Computed values

Hf$_{3}$VB$_{8}$ [#191] | DFT (r2SCAN) | formation energy: -0.98 eV per atom
YPd2B2C [I4/mmm] | DFT (r2SCAN) | formation energy: -0.55 eV per atom